DFT results

half-Heusler LuNiSb was studied in LDA (VWN), where its calculated band gap E_g equals 0.2 eV.
ZrCo2Ge (space group Immm) was studied in HISS, where its calculated band gap E_g equals 0.0 eV.
Nb2Zn (space group I4/mcm) was studied in BEEF-vdW, where its D(E) averaged from about 0.2 eV below to about 0.2 eV above E_F equals 0.847 states/eV per atom.
Within vdW-DF-cx, W2C3 (space group P63/mmc) is found to have a D(E) averaged from about 0.2 eV below to about 0.2 eV above E_F of 0.172 states/eV per atom.
Within PBEsol, In2BNAs2 (space group Cm) is found to have a lowest zone-center optical phonon frequency (negative if imaginary) of 52.11 1/cm.
hexagonal close-packed metallic lithium was studied in r2SCAN, where its D(E) averaged from about 0.2 eV below to about 0.2 eV above E_F equals 0.456 states/eV per atom and its average Fermi velocity equals 8.251 10⁵ m/s.
Within LDA, ZrPt2S6 (space group C2/m) is found to have a calculated band gap E_g of 0.8 eV.
Within RPA@r²SCAN, divanadium hydride (space group C222) is found to have a ΔE_f of -0.1 eV/atom.